Calculated properties

Task: estimate the harmonic transition-state theory on RPBE//rev-vdW-DF2 result for the reaction Ti(CH3CH(CH3)O)* + H* → Ti* + CH3CH(CH3)OH* on Si/Ti-terminated C54-TiSi2(131) (axes a < b < c) (remark: the saddle is only one stage's, and another may be higher; DFT didn't follow the whole path).
Answer: log₁₀(k_1/s⁻¹), forward step, per site with θ = 1 for each adsorbed reactant, T = 200 °C -8.4, log₁₀(k_1/s⁻¹), forward step, per site with θ = 1 for each adsorbed reactant, T = 300 °C -4.6, log₁₀(k_1/s⁻¹), forward step, per site with θ = 1 for each adsorbed reactant, T = 400 °C -1.8 and log10 k_b (s⁻¹ per site, unit coverages) at 300 °C 5.9

Q: What does harmonic transition-state theory on optB88-vdW//rev-vdW-DF2 give for the dissociation of adsorbed SiH3CH3 into adsorbed SiH2CH3 and H on the Cl-covered, Si-terminated NbSi2(10-12) surface (9.1 Cl nm⁻²) (periodic surface cell of 1.53 square nanometres) (remark: the same calculation in rev-vdW-DF2 missed its lab check on clean surfaces' barriers; the surface itself rearranges; an adsorbed state may be short-lived; the layer has a lower arrangement that the search missed; the layer rearranges into a higher form than its reference, and a lower one may exist; the search may have missed a lower arrangement of the layer; may include a further rebuilding of the surface; the barrier may be far too high, as the top wasn't joined to the reactant; getting through the layer probably has a higher barrier; no saddle, as the path falls straight to the products)?
A: The lg(k_fwd/s⁻¹) at 200 °C is 3.5, the lg(k_fwd/s⁻¹) at 300 °C is 4.7 and the lg(k_fwd/s⁻¹) at 400 °C is 5.5.

Task: estimate the harmonic transition-state theory on optB88-vdW//rev-vdW-DF2 result for the reaction Ru(C2H5)Cp(CO)2* → RuCp(CO)2* + C2H5* on Ru(0001) precovered with 5.0 O per nm² (periodic surface cell of 1.59 square nanometres) (remark: the same calculation in rev-vdW-DF2 missed its lab check on clean surfaces' barriers; the barrier may be too high, as the path starts above the reactants' lowest state; may be too fast, as any rise to the separated fragments isn't counted).
Answer: lg(k_fwd/s⁻¹) at 200 °C 4.5, lg(k_fwd/s⁻¹) at 300 °C 5.9 and lg(k_fwd/s⁻¹) at 400 °C 7.0

Task: estimate the harmonic transition-state theory on rev-vdW-DF2 result for Hf(NH)Cl2(ads) → Hf(NH)Cl(ads) + Cl(ads) on HfN(100) with mixed Hf/N termination (remark: this method missed its lab check on barriers).
Answer: lg(k_fwd/s⁻¹) at 200 °C 7.5, lg(k_fwd/s⁻¹) at 300 °C 8.4, lg(k_fwd/s⁻¹) at 400 °C 9.0 and log10 k_b (s⁻¹ per site, unit coverages) at 300 °C 7.6

Task: estimate the harmonic transition-state theory on RPBE//rev-vdW-DF2 result for Ir(100): cyclo[CH(CH3)CH2CH2CH2CH2]* → cyclo[C(CH3)CH2CH2CH2CH2]* + H* (remark: the reactant is unbound in this method, so this means little).
Answer: lg(k_fwd/s⁻¹) at 200 °C 3.6, lg(k_fwd/s⁻¹) at 300 °C 5.1 and lg(k_fwd/s⁻¹) at 400 °C 6.2

Q: What does harmonic transition-state theory on r²SCAN+rVV10//rev-vdW-DF2 give for the reaction Mo(CH2CHCH2)Cp(CO)2* → Mo(cyclo[CCHCHCHCH])(CH2CHCH2)(CO)2* + H* on Mo(110) precovered with 4.6 O per nm² (periodic surface cell of 1.75 square nanometres) (remark: the same calculation in rev-vdW-DF2 missed its lab check on clean surfaces' barriers; the barrier may be too high, as the path starts above the reactants' lowest state; may be too fast, as any rise to the separated fragments isn't counted)?
A: The lg(k_fwd/s⁻¹) at 200 °C is -2.3, the lg(k_fwd/s⁻¹) at 300 °C is 0.3 and the lg(k_fwd/s⁻¹) at 400 °C is 2.1.

Task: estimate the harmonic transition-state theory on rev-vdW-DF2 result for the reaction SiH3N(CH3)2* → SiH2N(CH3)2* + H* on Si-terminated CoSi2(111) precovered with 2.7 Me-amd per nm² (1.49 nm² cell, Me-amd: N,N'-dimethylacetamidinate) (remark: this method missed its lab check on clean surfaces' barriers; an adsorbed state may be short-lived; the layer has a lower arrangement that the search missed; may be too fast, as any rise to the separated fragments isn't counted).
Answer: lg(k_fwd/s⁻¹) at 200 °C 4.9, lg(k_fwd/s⁻¹) at 300 °C 6.1 and lg(k_fwd/s⁻¹) at 400 °C 6.9

Q: What does harmonic transition-state theory on rev-vdW-DF2 give for the reaction Ta(CH3)Cl2* → TaCl2* + CH3* on N-terminated ε-TaN(10-11) (remark: this method missed its lab check on barriers)?
A: The lg(k_fwd/s⁻¹) at 200 °C is 4.5, the lg(k_fwd/s⁻¹) at 300 °C is 5.8, the lg(k_fwd/s⁻¹) at 400 °C is 6.8 and the log10 k_b (s⁻¹ per site, unit coverages) at 300 °C is 3.9.

Q: What does harmonic transition-state theory on r²SCAN+rVV10//rev-vdW-DF2 give for the elementary step MoP(PF3)3* → MoP(PF3)2* + PF3* on the Mo/N termination of β-Mo2N(001) (remark: the same calculation in rev-vdW-DF2 missed its lab check on barriers; the program warned about an electronic state; only an estimate, as no saddle converged)?
A: The lg(k_fwd/s⁻¹) at 200 °C is 10.4, the lg(k_fwd/s⁻¹) at 300 °C is 11.0, the lg(k_fwd/s⁻¹) at 400 °C is 11.3 and the log10 k_b (s⁻¹ per site, unit coverages) at 300 °C is 13.1.

Q: What does harmonic transition-state theory on rev-vdW-DF2 give for the reaction Al(CH3CH(CH2)CH3)(dmap)* → Al(dmap)* + CH3CH(CH2)CH3* on Al/Cu-terminated θ-CuAl2(101) (dmap: 1-dimethylamino-2-propoxide) (remark: this method missed its lab check on barriers)?
A: The lg(k_fwd/s⁻¹) at 200 °C is 3.2, the lg(k_fwd/s⁻¹) at 300 °C is 4.9, the lg(k_fwd/s⁻¹) at 400 °C is 6.1 and the log10 k_b (s⁻¹ per site, unit coverages) at 300 °C is 5.4.

Task: estimate the harmonic transition-state theory on rev-vdW-DF2 result for the reaction MoCl5* + H* -> MoCl4* + HCl* on silicon-terminated Mo3Si(110) precovered with 14.8 H/nm² (periodic surface cell of 1.35 square nanometres) (remark: this method missed its lab check on clean surfaces' barriers; the layer rearranges into a higher form than its reference, and a lower one may exist; only an estimate, as no saddle converged; may be too fast, as any rise to the separated fragments isn't counted).
Answer: log₁₀(k_1/s⁻¹), forward step, per site with θ = 1 for each adsorbed reactant, T = 200 °C -0.4, log₁₀(k_1/s⁻¹), forward step, per site with θ = 1 for each adsorbed reactant, T = 300 °C 2.2 and log₁₀(k_1/s⁻¹), forward step, per site with θ = 1 for each adsorbed reactant, T = 400 °C 4.0

Q: What does harmonic transition-state theory on RPBE//rev-vdW-DF2 give for the formation of SiH2I* and I* from SiH2I2* on the Co/Si-terminated CoSi(100) slab with Cl preadsorbed at an areal density of 8.5 nm⁻² (periodic surface cell of 1.17 square nanometres) (remark: the surface itself rearranges; it may split as it lands; the saddle has no imaginary mode on a rigid slab; the layer rearranges into a higher form than its reference, and a lower one may exist; the barrier may be too low, as DFT didn't follow the whole path; the reactant is unbound in this method, so this means little)?
A: The lg(k_fwd/s⁻¹) at 200 °C is -29.7, the lg(k_fwd/s⁻¹) at 300 °C is -22.6 and the lg(k_fwd/s⁻¹) at 400 °C is -17.6.

Task: estimate the harmonic transition-state theory on RPBE//rev-vdW-DF2 result for Al(iPr-amd)(C2H5)2* -> Al(C2H5)2* + iPr-amd* on the Al-terminated (10-11) surface of Ni2Al3 (iPr-amd: N,N'-diisopropylacetamidinate) (remark: no saddle was found on the path; the reactant is unbound in this method, so this means little).
Answer: lg(k_fwd/s⁻¹) at 200 °C 10.5, lg(k_fwd/s⁻¹) at 300 °C 11.3 and lg(k_fwd/s⁻¹) at 400 °C 12.0

Task: estimate the harmonic transition-state theory on r²SCAN+rVV10//rev-vdW-DF2 result for cyclo[CH(SiH2)CHCHCHCH]* → (Cp)* + SiH2* on the Mo/Si-terminated tetragonal MoSi2(110) surface (remark: the same calculation in rev-vdW-DF2 missed its lab check on barriers).
Answer: lg(k_fwd/s⁻¹) at 200 °C 5.4, lg(k_fwd/s⁻¹) at 300 °C 6.9, lg(k_fwd/s⁻¹) at 400 °C 7.9 and log10 k_b (s⁻¹ per site, unit coverages) at 300 °C 6.9

Task: estimate the harmonic transition-state theory on r²SCAN+rVV10//rev-vdW-DF2 result for the reaction O2* → 2 O* on Rh(211) precovered with 1.7 (Cp) per nm² (1.78 nm² cell) (remark: the same calculation in rev-vdW-DF2 missed its lab check on clean surfaces' barriers; it may split as it lands; the search may have missed a lower arrangement of the layer; the slab's lower magnetic state isn't used).
Answer: lg(k_fwd/s⁻¹) at 200 °C 10.1, lg(k_fwd/s⁻¹) at 300 °C 10.6 and lg(k_fwd/s⁻¹) at 400 °C 11.0

Q: What does harmonic transition-state theory on r²SCAN+rVV10//rev-vdW-DF2 give for the surface step Cu(CH3C(CH2)CH3)* → Cu* + CH3C(CH2)CH3* on the Al/Cu-terminated η2-CuAl(001) surface (axes b < c < a) (remark: the same calculation in rev-vdW-DF2 missed its lab check on barriers)?
A: The lg(k_fwd/s⁻¹) at 200 °C is 1.0, the lg(k_fwd/s⁻¹) at 300 °C is 3.1, the lg(k_fwd/s⁻¹) at 400 °C is 4.6 and the log10 k_b (s⁻¹ per site, unit coverages) at 300 °C is 5.8.

Q: What does harmonic transition-state theory on optB88-vdW//rev-vdW-DF2 give for the reaction C2H5* → C2H4* + H* on Si-terminated HfSi(210) (axes b < c < a) (remark: the same calculation in rev-vdW-DF2 missed its lab check on barriers)?
A: The lg(k_fwd/s⁻¹) at 200 °C is 9.7, the lg(k_fwd/s⁻¹) at 300 °C is 10.3, the lg(k_fwd/s⁻¹) at 400 °C is 10.8 and the log10 k_b (s⁻¹ per site, unit coverages) at 300 °C is 9.7.

Q: What does harmonic transition-state theory on rev-vdW-DF2 give for the reaction Ti(N(CH3)2)3(Cp)* + H* → Ti(N(CH3)2)3* + CpH* on Si-terminated TiSi(210) (axes b < c < a) (remark: this method missed its lab check on barriers; the path may rise further; a lower path, on which other bonds change too, may exist; an H atom lies under the surface at this top, so a lower path may exist; only an estimate, as no saddle converged)?
A: The log₁₀(k_1/s⁻¹), forward step, per site with θ = 1 for each adsorbed reactant, T = 200 °C is 4.7, the log₁₀(k_1/s⁻¹), forward step, per site with θ = 1 for each adsorbed reactant, T = 300 °C is 6.4, the log₁₀(k_1/s⁻¹), forward step, per site with θ = 1 for each adsorbed reactant, T = 400 °C is 7.6 and the log10 k_b (s⁻¹ per site, unit coverages) at 300 °C is 0.3.

Task: estimate the harmonic transition-state theory on optB88-vdW//rev-vdW-DF2 result for the reaction Al(N(CH3)2)(Cp)* → Al(N(CH3)2)* + (Cp)* on Al-terminated D023-ZrAl3(110) (remark: the same calculation in rev-vdW-DF2 missed its lab check on barriers).
Answer: lg(k_fwd/s⁻¹) at 200 °C 7.4, lg(k_fwd/s⁻¹) at 300 °C 8.4, lg(k_fwd/s⁻¹) at 400 °C 9.1 and log10 k_b (s⁻¹ per site, unit coverages) at 300 °C 11.9

Task: estimate the harmonic transition-state theory on optB88-vdW//rev-vdW-DF2 result for the reaction Ru(acac)* → Ru* + acac* on Al/Ru-terminated RuAl(110) (acac: acetylacetonate) (remark: the same calculation in rev-vdW-DF2 missed its lab check on barriers).
Answer: lg(k_fwd/s⁻¹) at 200 °C 7.3, lg(k_fwd/s⁻¹) at 300 °C 8.2, lg(k_fwd/s⁻¹) at 400 °C 8.8 and log10 k_b (s⁻¹ per site, unit coverages) at 300 °C 8.5

Task: estimate the harmonic transition-state theory on rev-vdW-DF2 result for the reaction Ni(CH2CHCH2)(Cp)* → Ni(Cp)* + CH2CHCH2* on Ni-terminated δ-Ni2Si(100) (axes b < a < c) (remark: this method missed its lab check on barriers; an adsorbate's ring lies on the surface, and has nearly left its metal; the saddle is mainly another motion than the bond's breaking).
Answer: lg(k_fwd/s⁻¹) at 200 °C 11.0, lg(k_fwd/s⁻¹) at 300 °C 11.3 and lg(k_fwd/s⁻¹) at 400 °C 11.6

Q: What does harmonic transition-state theory on RPBE//rev-vdW-DF2 give for CH2C(C)CH2(ads) → CH2CC(ads) + CH2(ads) on NiAl(100) with Al termination?
A: The lg(k_fwd/s⁻¹) at 200 °C is -5.1, the lg(k_fwd/s⁻¹) at 300 °C is -1.8, the lg(k_fwd/s⁻¹) at 400 °C is 0.6 and the log10 k_b (s⁻¹ per site, unit coverages) at 300 °C is -1.4.

Q: What does harmonic transition-state theory on optB88-vdW//rev-vdW-DF2 give for the dissociation of adsorbed SiH2Cl2 into adsorbed SiHCl2 and H on the F-covered, Si-terminated TaSi2(10-12) surface (15.7 F nm⁻²) (periodic surface cell of 1.53 square nanometres) (remark: the same calculation in rev-vdW-DF2 missed its lab check on clean surfaces' barriers; the surface itself rearranges; the layer rearranges into a lower form than its reference; it may split as it lands; the layer has a lower arrangement that the search missed; counts from the reactant's rearranged layer; the search may have missed a lower arrangement of the layer; may include a further rebuilding of the surface)?
A: The lg(k_fwd/s⁻¹) at 200 °C is -6.7, the lg(k_fwd/s⁻¹) at 300 °C is -3.4 and the lg(k_fwd/s⁻¹) at 400 °C is -1.2.

Q: What does harmonic transition-state theory on r²SCAN+rVV10//rev-vdW-DF2 give for the dissociation of adsorbed CF2O into adsorbed CF2 and O on Pt(111) (remark: the same calculation in rev-vdW-DF2 missed its lab check on barriers)?
A: The lg(k_fwd/s⁻¹) at 200 °C is -1.8, the lg(k_fwd/s⁻¹) at 300 °C is 0.4, the lg(k_fwd/s⁻¹) at 400 °C is 2.0, the log10 k_b (s⁻¹ per site, unit coverages) at 300 °C is 3.6 and the log10 of the probability of reaction per surface impingement from the gas at 300 °C is -12.0.

Q: What does harmonic transition-state theory on rev-vdW-DF2 give for the reaction AlH(iPr-amd)* → Al(iPr-amd)* + H* on Co(0001) (iPr-amd: N,N'-diisopropylacetamidinate) (remark: this method missed its lab check on barriers)?
A: The lg(k_fwd/s⁻¹) at 200 °C is 10.4, the lg(k_fwd/s⁻¹) at 300 °C is 10.8 and the lg(k_fwd/s⁻¹) at 400 °C is 11.1.

Q: What does harmonic transition-state theory on rev-vdW-DF2 give for the reaction SiIOC(CH3)(CHC(CH3)(O))* → acac* + SiI* on Sc/Si-terminated ScSi(010) (axes c < a < b) (acac: acetylacetonate) (remark: this method missed its lab check on barriers; close to its periodic image, so may depend on the cell's size; the path may rise further; the barrier may be far too high, as the path may not begin at the reactant's lowest pose; only an estimate, as no saddle converged; further bonds break past the saddle)?
A: The lg(k_fwd/s⁻¹) at 200 °C is 3.2, the lg(k_fwd/s⁻¹) at 300 °C is 4.8, the lg(k_fwd/s⁻¹) at 400 °C is 6.0 and the log10 k_b (s⁻¹ per site, unit coverages) at 300 °C is -2.4.

Q: What does harmonic transition-state theory on optB88-vdW//rev-vdW-DF2 give for the reaction AlI3* → AlI2* + I* on Al/Ir-terminated IrAl(110) precovered with 15.6 Ir per nm² (1.02 nm² cell) (remark: the same calculation in rev-vdW-DF2 missed its lab check on clean surfaces' barriers; a bond is so stretched that an adsorbate may be little more than its pieces; an adsorbed state may be short-lived; it may split as it lands; may be too fast, as any rise to the separated fragments isn't counted)?
A: The lg(k_fwd/s⁻¹) at 200 °C is 8.7, the lg(k_fwd/s⁻¹) at 300 °C is 9.3 and the lg(k_fwd/s⁻¹) at 400 °C is 9.8.

Q: What does harmonic transition-state theory on optB88-vdW//rev-vdW-DF2 give for the reaction SiH2Cl2* → SiHCl2* + H* on Si-terminated PtSi(011) (axes b < a < c) precovered with 3.8 CH3 per nm² (periodic surface cell of 1.58 square nanometres) (remark: the same calculation in rev-vdW-DF2 missed its lab check on clean surfaces' barriers)?
A: The lg(k_fwd/s⁻¹) at 200 °C is 9.4, the lg(k_fwd/s⁻¹) at 300 °C is 9.9, the lg(k_fwd/s⁻¹) at 400 °C is 10.2, the log10 k_b (s⁻¹ per site, unit coverages) at 300 °C is -0.1 and the log10 γ (reaction probability per gas-phase collision with the surface, no blocking by the layer, 300 °C) is -1.5.